Calculated properties

DFT-r2SCAN gives an O atom (bonded to 2 In and 2 Ga; to 2 In and 1 Ga without the defect; 3.32 Å from the defect) at an O vacancy with one H 3.4 Å away (charge -1; as H on metal; the missing O was bonded to 2 In, 1 Ga and 1 Zn; the metals nearest to the vacant site are In at 1.5 Å, In at 1.8 Å, In at 2.6 Å, In at 2.8 Å and Ga at 3.4 Å) in amorphous mixed oxide of indium, gallium and zinc in the atomic proportions 2:3:1 (remark: not checked against measurements; a learned potential made the glass; metals trap two of the electrons, and in HSE06 such forms are almost never as stable as charge +1; without the cell's charged background, about 0.2 eV higher per unit of positive charge; with the core hole its sign may differ) an initial-state contribution to the O 1s binding energy shift from the average over O atoms in the defect-free film of 0.15 eV and an initial-state oxygen 1s core-electron binding energy minus that of the same atom without the defect of 0.23 eV.
RPBE on r²SCAN+rVV10 geometries gives one Fe atom on free-standing monolayer 1H-MoSe2 with a vacancy of one Mo and all its six Se neighbours (remark: not checked against measurements; the empty opening is metastable; assumes that the spin changes freely; leaving the opening costs more; a lower state that displaces an atom of the sheet isn't counted) a trans-sheet penetration energy barrier measured from the deepest adsorption or binding site of 0.52 eV.
r²SCAN on r²SCAN+rVV10 geometries gives a Zr atom (in C4H14N2OZr; bonded to O and 2 N, and to 3 O of the surface) of the adsorbed product of the step O-Zr(NMe2)3* + H2O → O-Zr(NMe2)2(OH)* + HNMe2 (earlier: Zr(NMe2)4 binds at O-H and loses NMe2 as HNMe2) on a-Ta2O5 (4.7 OH/nm²) (θ = 0.79 nm⁻²) (remark: one small patch, and a learned potential made the glass; the surface is metastable, as it has a lower form; one NMe2 had taken a further hydrogen beforehand, which the equation doesn't show; the product may have lower forms) a Bader atomic charge q(Zr) in the electronic ground state of 2.57 e, a q_Bader(Zr) with the core hole (hole charge included) of 2.58 e and a Bader electrons gained by the adsorbate upon core-hole creation (overestimates the charge transfer) of 0.37.
DFT-r2SCAN gives a Zn atom (bonded to 4 O; 3.82 Å from the defect) at an O vacancy holding one H (charge +1; as H on metal; the missing O was bonded to 3 Ga and 1 Zn; nearest metals Ga at 1.8 Å, Ga at 2.0 Å, Ga at 2.4 Å, Zn at 2.6 Å and Ga at 3.6 Å) in amorphous mixed oxide of indium, gallium and zinc in the atomic proportions 1:4:1 (remark: such values missed their lab check; a learned potential made the glass) a ⁶⁷Zn NQCC (C_Q) of -29.6 MHz and a η (EFG) of 0.59.
harmonic transition-state theory on optB88-vdW//rev-vdW-DF2 gives the reaction Al(CH3)3* + NiCl2* → Al(CH3)3Cl* + NiCl* on Ni(111) (remark: the same calculation in rev-vdW-DF2 missed its lab check on barriers; a bond is so stretched that an adsorbate may be little more than its pieces; only an estimate, as no saddle converged) a log10 of the reverse reaction rate per site in s⁻¹ at unit coverages and 300 °C of 10.9.
DFT-r2SCAN gives an O atom (bonded to 1 Ga and 2 Zn; 2.77 Å from the defect) at an O vacancy with one H 3.5 Å away (charge -1; as H on metal; the missing O was bonded to 2 Ga and 1 Zn; the metals nearest to the vacant site are Ga at 1.3 Å, Ga at 1.8 Å, Zn at 2.1 Å, Ga at 3.2 Å and Ga at 3.5 Å) in Ga-Zn-O in the amorphous phase (Ga:Zn at. ratio 2:1) (remark: not checked against measurements; a learned potential made the glass; metals trap two of the electrons; without the cell's charged background, about 0.2 eV higher per unit of positive charge; with the core hole its sign may differ) an initial-state contribution to the O 1s binding energy shift from the average over O atoms in the defect-free film of -0.21 eV and an initial-state oxygen 1s core-electron binding energy minus that of the same atom without the defect of 0.04 eV.
r²SCAN with half a core hole predicts that an O atom (neighbours Ga at 1.85 Å (which has 4 O), Ga at 1.86 Å (4 O), In at 2.19 Å (6 O)) in amorphous mixed oxide of indium, gallium and zinc in the atomic proportions 4:2:3 (defect-free quenched configuration #5, spectral broadening 1 eV, measured ZnO peak used as the energy calibration standard) (remark: such values missed their lab check; a learned potential made the glass) has an O K-edge absorption onset at a cross section of 0.25 Mb of 532.56 eV, a center of gravity of the O K-edge absorption from 528 to 548 eV of 539.03 eV, an O K-edge XAS peak position (1st of 2 peaks) of 536.1 eV and an energy of the 2nd of 2 maxima in the oxygen K-edge X-ray absorption spectrum of 539.1 eV.
PBEsol on r²SCAN geometries predicts that interstitial manganese in Nb2N in P-31m (remark: not checked against measurements; it pushes an atom of N off its site) has a dissolution energy of Mn, referenced to bulk Mn of 4.53 eV.
B2GP-PLYP-D3(BJ)//ωB97X-D3(BJ) gives the gas-phase dissociative ionization e⁻ + Y(vinyl)3 → Y(vinyl)2⁺ + C2H3 + 2 e⁻ (remark: not checked against measurements) a 0 K thermochemical limit for the reaction of 8.84 eV.
DFT-r2SCAN gives migration of the indium interstitial in TiSi in Pnma (lattice constants b < c < a) a magnetic moment of In at the transition state of 0 Bohr magnetons, a saddle-point relaxation volume of 33.3 Å3, a shortest In-Si interatomic distance at the saddle point of 2.55 angstrom and a shortest In-Ti interatomic distance at the saddle point of 2.62 angstrom.
rev-vdW-DF2 gives inward diffusion of O at the Si-terminated hexagonal MoSi2(10-11) surface (1.4 O atoms/nm², from its most stable site up to 2.15 Å deep to that 2.15 to 4.3 Å deep) (remark: not checked against measurements; a host atom moved far off its site; not the effective barrier, as the route passes a lower minimum that would trap the atom) a saddle-point energy relative to the initial site, ZPE not included of 1.28 eV.
RPBE//r²SCAN+rVV10 gives the reaction Sc(Me2amd)* + F* + H(Me2amd)(g) → Sc(Me2amd)2* + HF(g) (Me2amd = N,N'-dimethylacetamidinate) at a top Sc atom (originally bonded to 6 F) on sixfold-coordinated site on ScF3(100) (1.62 nm² slab cell) (remark: not checked against measurements; a state may be metastable) a ΔE_rxn for the ligand-uptake step of 2.39 eV.
DFT-HSE06 gives wurtzite GaN with Sr on 25% of the cation sites and Si on 25% of the cation sites (stress-free, one quasi-random Ga24Sr12Si12N48 cell, single domain) (remark: not checked against measurements; functionals disagree widely) an e33 piezoelectric coefficient of -0.09 C/m².
optB86b-vdW on r²SCAN geometries gives Y on Ti's site in Ti2AlC in P63/mmc (remark: not checked against measurements) an Y impurity formation energy, referenced to bulk Y and bulk Ti of 1.75 eV.
HSE06 on r²SCAN+rVV10 geometries gives La,Ta-codoped polar orthorhombic Hf0.5Zr0.5O2 (Pca2₁) with 6.25% La and 6.25% Ta on the cation sites (-2% biaxially strained (001) film, disorder represented by a single Hf14Zr14La2Ta2O64 SQS, concerted polarization flip along the tetragonal pathway) (remark: not checked against measurements) a barrier height for polarization switching of 38.9 meV per formula unit.
r²SCAN ΔSCF on r²SCAN+rVV10 geometries gives a C atom (in C10H26HfN3; bonded to 2 H, N and C; one of 5 alike) of the adsorbed product of the step O-Hf(NEt2)3* → O-Hf(NHEt)(NEt2)2* + CH2=CH2 (earlier: Hf(NEt2)4 binds at O-H and loses NEt2 as HNEt2) on (101) face of alpha-cristobalite SiO2 carrying 4.9 hydroxyls per square nanometre as single silanols (θ = 0.61 nm⁻²) (remark: not checked against measurements; the product may have lower forms) a core-level C 1s binding-energy shift (relative to C bonded to 2 H, N and C in gaseous Hf(NEt2)4, a mean over 8 such atoms) of 0.07 eV, an initial-state part of the C 1s shift (relative to C bonded to 2 H, N and C in gaseous Hf(NEt2)4, a mean over 8 such atoms) of 0.45 eV and a final-state (screening) part of the C 1s shift (relative to C bonded to 2 H, N and C in gaseous Hf(NEt2)4, a mean over 8 such atoms) of -0.38 eV.
DFT-r2SCAN gives (V_As + F) near the interface of cation-terminated In0.5Ga0.5As(001) with overlying Al2O3 (7.9 Å deep in In0.5Ga0.5As, from interface 1 at its cation-terminated top (001) face bordering Al2O3) (remark: one site in one model; one charge is only metastable; the same calculation in HSE06 missed its lab check) a (+2/+1) charge transition level above the VBM of In0.5Ga0.5As of 0.33 eV and a (+1/0) charge transition level above the VBM of In0.5Ga0.5As of -0.23 eV.
spin-polarized r²SCAN+rVV10 on geometries relaxed without spin predicts that an O-terminated IrO2(100) / Hf0.5Zr0.5O2 (001) (monoclinic, space group P21/c) / O-terminated IrO2(100) capacitor with shorted electrodes (8 cation planes thick, ordered alloy, clamped to the polar phase's lattice, twofold axis a along the polar phase's long axis, rutile IrO2 strained to fit the film, abrupt single-domain model) (remark: the same calculation in HSE06 missed its lab check) has an average electron Schottky barrier of the top and bottom interfaces of 2.46 eV and an average p-type Schottky barrier height of the two interfaces of 1.88 eV.
r²SCAN+rVV10//rev-vdW-DF2 gives the reaction Ru(CH2CHCH2)2(cod)* → Ru(CH2CHCH2)(CH2CHCH)(cod)* + H* on Ru(0001) precovered with 7.5 NH per nm² (1.59 nm² cell, cod: 1,5-cyclooctadiene) (remark: the same calculation in rev-vdW-DF2 missed its lab check on clean surfaces' barriers; the layer has a lower arrangement that the search missed; it binds differently on the clean surface) a coverage-induced shift of the transition-state energy from its clean-surface value, both relative to the gas phase of 0.62 eV.
HSE06 on r²SCAN geometries gives a Zn atom (bonded to 4 O; 3.76 Å from the defect) at an O vacancy (charge 0; the missing O was bonded to 1 In and 3 Zn; nearest metals In at 2.1 Å, Zn at 2.2 Å, Zn at 2.5 Å, Zn at 2.7 Å and Zn at 3.1 Å) in amorphous In-Zn oxide (In:Zn = 1:5) (remark: such values missed their lab check; a learned potential made the glass; it may ionize in a larger cell) a ⁶⁷Zn NQCC (C_Q) of -18.9 MHz.
DFT-r2SCAN predicts that an O atom (bonded to 2 In, 1 Ga and 1 Zn; to 2 In and 1 Ga without the defect; 3.67 Å from the defect) at an O vacancy (charge 0; the missing O was bonded to 1 In, 1 Ga and 2 Zn; nearest metals In at 1.5 Å, Zn at 1.8 Å, Ga at 2.0 Å, Zn at 2.5 Å and Ga at 3.6 Å) in amorphous mixed oxide of indium, gallium and zinc in the atomic proportions 1:3:2 (remark: not checked against measurements; a learned potential made the glass; with the core hole its sign may differ) has an initial-state contribution to the O 1s binding energy shift from the average over O atoms in the defect-free film of -0.35 eV and an initial-state oxygen 1s core-electron binding energy minus that of the same atom without the defect of -0.21 eV.
RPBE//r²SCAN+rVV10 gives the etch step *TiBr3 + *Br → TiBr4(g) (the Ti is an adatom, and takes Br from the terrace) on Ti(0001) bearing 3.4 terrace Br per nm² (1.19 nm² slab cell) (remark: not checked against measurements; its electronic state is in doubt; r2SCAN+rVV10's magnetism here may be an artefact) an energy to desorb the gaseous product of 3.48 eV.
r²SCAN on r²SCAN+rVV10 geometries gives a surface O atom (bonded to 2 Hf, and to Cl of the adsorbate; 0.1 Å above the adsorbate-free surface's top heavy atom) beside intact adsorbed Cl2 on pristine monoclinic HfO2(001) (θ = 0.95 nm⁻²) (remark: the surface is metastable, as it has a lower form; partly dissociated, with a bond stretched by over 18%; at best metastable, as a reacted form is lower; a bond of the surface opens) a Bader atomic charge q(O) in the electronic ground state of -1.01 e and a q_Bader(O) with the core hole (hole charge included) of -0.67 e.
PBE0-D3(BJ) on r²SCAN+rVV10 geometries predicts that one H2O molecule in non-crystalline GeO2 (remark: not checked against measurements; a learned potential made the glass) has a binding energy at the deepest site in the host (free gas as zero, negative if bound, median across 5 cells) of -0.77 eV.
DFT-r2SCAN gives a single Cl atom inserted into amorphous Al60Ti40 (in one cell, at the highest saddle of the easiest endless path, with nearby atoms Al 2.24, Ti 2.35, Ti 2.42 Å away) (remark: a learned potential made the glass) a Bader atomic charge q(Cl) of -1.04 e, an est. partial vol. of Cl of 28.0 Å3, a change in supercell magnetic moment upon Cl insertion of 1.02 Bohr magnetons and a Δr_max over all host atoms (found for Al) of 2.23 angstrom.
r²SCAN+rVV10 predicts that CO on OH-terminated Si(111), all top-layer Si dangling bonds capped by OH (undissociated, 0.87 molecules/nm²) (remark: an idealized termination) has a net charge of the adsorbed species by Bader partitioning of 0.01 e and a change in vacuum level on adsorption of -0.03 eV.
HSE06 on r²SCAN geometries gives an O atom (bonded to 1 In and 3 Ga at 1.93 to 2.15 Å) in In-Ga-O in the amorphous phase (In:Ga at. ratio 1:2) (no defects, quench #4) (remark: such values missed their lab check; a learned potential made the glass) a ¹⁷O NMR quadrupolar coupling parameter C_Q of 1.86 MHz.
PBE0-D3(BJ)//ωB97X-D3(BJ) gives the gas-phase abstraction SiH(CH3)3 + CH3 → Si(CH3)3 + CH4 (remark: the same calculation in ωB97M-V missed its lab check on activation energies) an activation enthalpy at 298 K relative to the separated reactants on the doublet surface of 20.1 kJ mol⁻¹.
ωB97M-V/SMD//B3LYP-D4 gives Si–O bond cleavage in SiF3-OTi(OH)3 (titanium silicate cluster model) by HF in aqueous solution (3 additional explicit water molecules, 1 M etchant, associative mechanism) (remark: this method missed its lab check; in ωB97M-V/SMD it lies below a neighboring minimum, so is no barrier from that side; includes the metal's uptake of water; the metal may hold too few waters; forms with a further bridge, which can be much lower, were left out) a G_rel of the 4th TS (H transfer, 25 °C, zero at separated reactants) of -12.9 kJ mol⁻¹.
r²SCAN on HSE06 geometries predicts that a complex of a silicon substitutional on hafnium and an aluminum substitutional on zirconium in ordered Hf0.5Zr0.5O2 in Pc (polar orthorhombic phase, Hf and Zr in alternate (001) planes, charge 0, spin 1/2, about C1 symmetry, nucleus: Hf with 7 O at 2.00 to 2.74 Å, 2.74 Å from the atom with the most spin) (remark: a lower, rearranged state exists; the isotropic part lacks core polarization) has an isotropic hyperfine coupling constant of ¹⁷⁷Hf of -5.21 MHz and an axial part (A∥ − A_iso)/2 of the ¹⁷⁷Hf hyperfine tensor of 0.15 MHz.
DFT-r2SCAN predicts that Ca migration by the vacancy mechanism in CoSi2 in Fm-3m (on Si's site, paired with a vacancy of Si) has a Bader charge on Ca at the saddle point of 1.27 e, a magnetic moment of Ca at the transition state of 0 Bohr magnetons, a saddle-point relaxation volume of 9.2 Å3, a shortest Ca-Co interatomic distance at the saddle point of 2.55 angstrom and a shortest Ca-Si interatomic distance at the saddle point of 2.67 angstrom.
PW6B95-D3(BJ)//ωB97X-D3(BJ) gives the reactant adduct in the vapor-phase protolysis step RhCl3F3 + HCl → RhCl4F2 + HF (quartet spin state) (remark: not checked against measurements; a ground state's spin is unsure; a species has a lower, rearranged form) an enthalpy relative to the separated reactants at 298 K of -66.6 kJ mol⁻¹.